Calculated properties

[LDA] NiPd2Fe (space group P4/mmm), -1% biaxial strain in the (001) plane: electronic density of states near the Fermi level (within about 0.2 eV) = 0.894 states/eV per atom, spin polarization around the Fermi energy = -63.00 %, maximum spin magnetic moment on a single atom = 2.995 μB, E_MAE (easy axis > 0) = -0.032 meV per atom, Ku = -0.394 MJ/m³, atomic orbital magnetic moment (most magnetic element) = 0.097 μB
[BLYP+SOC] Cu3Au-type PtNi₃, collinear AFM, moments changing sign from one (111) plane to the next (remark: doubtful: it includes the strain energy of another functional's geometry): ΔE relative to the ferromagnetic (FM) start = 33.39 meV per Ni atom
[TM] orthorhombic Pt₅Cd (space group Cmmm): reflectance (589 nm) = 72.03 %, refractive index n (λ = 589 nm) = 2.283, k (589 nm) = 4.677, refractive index n (λ = 193 nm) = 1.687, k (193 nm) = 1.568
[r2SCAN+D3(BJ)] C13H9BrN2O2Se (space group P21/c): electron effective mass = 5.58 mₑ